Sn3Si2GeO12 [No. 3] was studied in SevenNet-0 (machine-learned potential) (remark: doubtful: the cell and its end members may not have kept one structure), where its mixing enthalpy with respect to P2 SnSiO4 and P2 SnGeO4 equals 2.308 meV atom⁻¹.